Formula; Space group; Method; Remark; Hole conductivity effective mass (directional harmonic mean) [m_0]
Pb2ZrTiO6; Pmm2; WC; doubtful; 0.512